## 4H-SiC (P63mc), P on C's site next to P on Si's site, 4H polytype, charge 0, Cs symmetry
RPBE at r2SCAN's lattice results
average distance between the defect P atom and 3 neighboring C atoms: 1.819 Å